{"compound": "HfZrSiGeO8", "space_group": "I-4m2, no. 119", "method": "DFT-PBE", "density [g/cm³]": 5.957, "mean distance to the nearest neighbour [Å]": 1.775, "lattice constant a [Å]": 6.714, "lattice constant c [Å]": 6.164, "mean distance from Si to its 4 nearest neighbours [Å]": 1.647, "mean distance from Ge to its 4 nearest neighbours [Å]": 1.755}
{"compound": "SnSi4Ge11", "space_group": "Pm", "method": "DFT-r2SCAN", "density [g/cm³]": 4.703, "mean distance to the nearest neighbour [Å]": 2.418, "lattice constant a [Å]": 6.917, "lattice constant b [Å]": 4.001, "lattice constant c [Å]": 13.14, "β of the conventional cell [°]": 90.07}
{"compound": "Sn12Si7Ge", "space_group": "Pm", "method": "DFT-r2SCAN", "density [g/cm³]": 4.876, "mean distance to the nearest neighbour [Å]": 2.577, "lattice constant a [Å]": 7.482, "lattice constant b [Å]": 4.362, "lattice constant c [Å]": 17.84, "β of the conventional cell [°]": 97.81}
{"compound": "Sc2GaBAl4N8", "space_group": "I-4m2, no. 119", "method": "DFT-PBEsol", "density [g/cm³]": 3.734, "mean distance to the nearest neighbour [Å]": 1.839, "lattice constant a [Å]": 6.308, "lattice constant c [Å]": 8.728, "mean distance from Ga to its 4 nearest neighbours [Å]": 1.926, "mean distance from B to its 4 nearest neighbours [Å]": 1.708}
{"compound": "GdErV2O8", "space_group": "I-4m2", "method": "DFT-PBE", "density [g/cm³]": 5.568, "mean distance to the nearest neighbour [Å]": 1.823, "lattice constant a [Å]": 7.227, "lattice constant c [Å]": 6.330, "mean distance from Er to its 8 nearest neighbours [Å]": 2.387, "mean distance from Gd to its 8 nearest neighbours [Å]": 2.408}
{"compound": "HfTiO4", "space_group": "I-4m2, no. 119", "measured": "HfTiO4 (Pbcn): density = 7.21 g/cm³", "method": "DFT-PBEsol", "density [g/cm³]": 6.396, "mean distance to the nearest neighbour [Å]": 1.978, "mean distance from Ti to its 6 nearest neighbours [Å]": 1.972, "mean distance from Hf to its 6 nearest neighbours [Å]": 2.053}
{"compound": "Li18Si5Ge3", "space_group": "P3m1, no. 156", "method": "DFT-PBE", "density [g/cm³]": 2.010, "mean distance to the nearest neighbour [Å]": 2.552, "lattice constant a [Å]": 4.430, "lattice constant c [Å]": 23.49, "mean distance from Ge to its 11 nearest neighbours [Å]": 2.777, "mean distance from Si to its 11 nearest neighbours [Å]": 2.766}
{"compound": "RbKSeBr3Cl3", "space_group": "R3m, no. 160", "method": "r²SCAN+D3(BJ)", "density [g/cm³]": 3.458, "mean distance to the nearest neighbour [Å]": 2.697, "lattice constant a [Å]": 7.215, "lattice constant c [Å]": 35.13, "mean distance from K to its 9 nearest neighbours [Å]": 3.548, "mean distance from Rb to its 9 nearest neighbours [Å]": 3.562}
{"compound": "Y3SeS2", "space_group": "Immm, no. 71", "method": "DFT-PBEsol", "density [g/cm³]": 5.341, "mean distance to the nearest neighbour [Å]": 2.725, "lattice constant a [Å]": 3.906, "lattice constant b [Å]": 5.539, "lattice constant c [Å]": 11.78, "mean distance from S to its 6 nearest neighbours [Å]": 2.742}
{"compound": "Ca3Ag2AuPSb2", "space_group": "Pm, no. 6", "method": "DFT-PBEsol", "density [g/cm³]": 6.757, "mean distance to the nearest neighbour [Å]": 2.793, "lattice constant a [Å]": 7.231, "lattice constant b [Å]": 4.363, "lattice constant c [Å]": 7.249, "β of the conventional cell [°]": 119.8}
{"compound": "PdIrCo3", "space_group": "P2/m", "method": "DFT-PBEsol", "density [g/cm³]": 12.89, "mean distance to the nearest neighbour [Å]": 2.510, "lattice constant a [Å]": 4.545, "lattice constant b [Å]": 2.601, "lattice constant c [Å]": 10.48, "β of the conventional cell [°]": 98.42}
{"compound": "Si2GeN4", "space_group": "P1", "method": "DFT (LDA)", "density [g/cm³]": 4.024, "mean distance to the nearest neighbour [Å]": 1.735, "lattice constant a [Å]": 5.696, "lattice constant b [Å]": 7.843, "lattice constant c [Å]": 7.875, "mean distance from Ge to its 4 nearest neighbours [Å]": 1.822}
{"compound": "GaAlO3", "space_group": "R3c", "method": "DFT-PBE", "density [g/cm³]": 5.120, "mean distance to the nearest neighbour [Å]": 1.901, "lattice constant a [Å]": 4.937, "lattice constant c [Å]": 13.34, "mean distance from Ga to its 6 nearest neighbours [Å]": 2.028}
{"compound": "In3Ga3Te5Se", "space_group": "Pm, no. 6", "method": "DFT-PBE", "density [g/cm³]": 6.320, "mean distance to the nearest neighbour [Å]": 2.950, "lattice constant a [Å]": 7.343, "lattice constant b [Å]": 4.364, "lattice constant c [Å]": 10.42, "β of the conventional cell [°]": 90.64}
{"compound": "MoWO6", "space_group": "P4mm, no. 99", "method": "DFT-PBEsol", "density [g/cm³]": 5.607, "mean distance to the nearest neighbour [Å]": 1.805, "lattice constant a [Å]": 5.284, "lattice constant c [Å]": 3.986, "mean distance from W to its 6 nearest neighbours [Å]": 1.928, "mean distance from Mo to its 6 nearest neighbours [Å]": 1.923}
{"compound": "InGaO3", "space_group": "R3c, no. 161", "method": "DFT-PBEsol", "density [g/cm³]": 7.002, "mean distance to the nearest neighbour [Å]": 1.978, "lattice constant a [Å]": 5.262, "lattice constant c [Å]": 13.80, "mean distance from In to its 6 nearest neighbours [Å]": 2.182}
{"compound": "Mg6TeSeO12", "space_group": "R-3, no. 148", "method": "DFT-PBEsol", "density [g/cm³]": 4.217, "mean distance to the nearest neighbour [Å]": 1.915, "lattice constant a [Å]": 8.489, "lattice constant c [Å]": 10.31, "mean distance from Te to its 6 nearest neighbours [Å]": 1.922, "mean distance from Se to its 6 nearest neighbours [Å]": 1.824}
{"compound": "Mo2WO9", "space_group": "P-3m1, no. 164", "method": "DFT-PBEsol", "density [g/cm³]": 5.276, "mean distance to the nearest neighbour [Å]": 1.895, "lattice constant a [Å]": 5.363, "lattice constant c [Å]": 6.566, "mean distance from W to its 6 nearest neighbours [Å]": 1.900, "mean distance from Mo to its 6 nearest neighbours [Å]": 1.894}
{"compound": "Sr2HfZrO6", "space_group": "P4/mbm", "method": "DFT-PBEsol", "density [g/cm³]": 6.610, "mean distance to the nearest neighbour [Å]": 2.175, "lattice constant a [Å]": 5.725, "lattice constant c [Å]": 8.292, "mean distance from Zr to its 6 nearest neighbours [Å]": 2.084}
{"compound": "Cd8SeS3Te4", "space_group": "P3m1, no. 156", "method": "DFT-PBEsol", "density [g/cm³]": 5.527, "mean distance to the nearest neighbour [Å]": 2.613, "lattice constant a [Å]": 8.755, "lattice constant c [Å]": 7.174, "mean distance from Se to its 4 nearest neighbours [Å]": 2.676, "mean distance from S to its 4 nearest neighbours [Å]": 2.581}
{"compound": "In5Al3P2Sb6", "space_group": "Pm, no. 6", "method": "DFT-PBEsol", "density [g/cm³]": 5.027, "mean distance to the nearest neighbour [Å]": 2.599, "lattice constant a [Å]": 8.812, "lattice constant b [Å]": 4.388, "lattice constant c [Å]": 12.37, "β of the conventional cell [°]": 90.00}
{"compound": "Li2S3", "space_group": "Cmc21, no. 36", "method": "DFT-PBEsol", "density [g/cm³]": 2.008, "mean distance to the nearest neighbour [Å]": 2.262, "lattice constant a [Å]": 6.562, "lattice constant b [Å]": 7.874, "lattice constant c [Å]": 7.047, "mean distance from Li to its 8 nearest neighbours [Å]": 2.830}
{"compound": "CoNiTi2O6", "space_group": "R3, no. 146", "method": "DFT-PBEsol", "remark": "not the ground state", "density [g/cm³]": 5.201, "mean distance to the nearest neighbour [Å]": 1.902, "lattice constant a [Å]": 5.008, "lattice constant c [Å]": 13.64, "mean distance from Co to its 6 nearest neighbours [Å]": 2.058, "mean distance from Ni to its 6 nearest neighbours [Å]": 2.041}
{"compound": "CdMg3S3Se", "space_group": "R3m", "method": "DFT-r2SCAN", "density [g/cm³]": 3.105, "mean distance to the nearest neighbour [Å]": 2.480, "lattice constant a [Å]": 8.177, "lattice constant c [Å]": 9.989, "mean distance from Mg to its 4 nearest neighbours [Å]": 2.479}
{"compound": "In2AlGaSb4", "space_group": "I-42m, no. 121", "method": "DFT-PBEsol", "density [g/cm³]": 5.334, "mean distance to the nearest neighbour [Å]": 2.706, "lattice constant a [Å]": 6.321, "lattice constant c [Å]": 12.68, "mean distance from Al to its 4 nearest neighbours [Å]": 2.690, "mean distance from Ga to its 4 nearest neighbours [Å]": 2.671}
{"compound": "CsKAgGaF6", "space_group": "F-43m, no. 216", "method": "DFT-PBE", "density [g/cm³]": 4.469, "mean distance to the nearest neighbour [Å]": 2.233, "lattice constant a [Å]": 8.832, "mean distance from Cs to its 12 nearest neighbours [Å]": 3.134, "mean distance from K to its 12 nearest neighbours [Å]": 3.134}
{"compound": "Hf3ZrPt4Ge4", "space_group": "P-43m, no. 215", "method": "DFT-PBEsol", "density [g/cm³]": 12.33, "mean distance to the nearest neighbour [Å]": 2.645, "lattice constant a [Å]": 6.115, "mean distance from Zr to its 4 nearest neighbours [Å]": 2.656, "mean distance from Hf to its 4 nearest neighbours [Å]": 2.645}
{"compound": "Ge3Sn3N8", "space_group": "C2", "method": "DFT-PBE", "density [g/cm³]": 6.078, "mean distance to the nearest neighbour [Å]": 1.906, "lattice constant a [Å]": 10.11, "lattice constant b [Å]": 7.253, "lattice constant c [Å]": 7.070, "β of the conventional cell [°]": 133.7}
{"compound": "Bi4Sb4S6TeSe5", "space_group": "Pm", "method": "r²SCAN+D3(BJ)", "density [g/cm³]": 6.261, "mean distance to the nearest neighbour [Å]": 2.802, "lattice constant a [Å]": 6.992, "lattice constant b [Å]": 4.034, "lattice constant c [Å]": 19.30, "β of the conventional cell [°]": 96.96}
{"compound": "NiPdMn2", "space_group": "I4/mmm", "method": "DFT-PBEsol", "remark": "not the ground state", "density [g/cm³]": 8.642, "mean distance to the nearest neighbour [Å]": 2.590, "lattice constant a [Å]": 4.028, "lattice constant c [Å]": 6.514, "mean distance from Ni to its 8 nearest neighbours [Å]": 2.590, "mean distance from Pd to its 8 nearest neighbours [Å]": 2.590}
{"compound": "Al4AsPBi2", "space_group": "Pm, no. 6", "method": "DFT-PBE", "density [g/cm³]": 4.811, "mean distance to the nearest neighbour [Å]": 2.516, "mean distance from As to its 4 nearest neighbours [Å]": 2.553, "mean distance from P to its 4 nearest neighbours [Å]": 2.488}
{"compound": "HfSnSO3", "space_group": "Cm, no. 8", "method": "DFT-r2SCAN", "density [g/cm³]": 7.253, "mean distance to the nearest neighbour [Å]": 2.117, "lattice constant a [Å]": 7.920, "lattice constant b [Å]": 6.713, "lattice constant c [Å]": 6.502, "β of the conventional cell [°]": 91.83}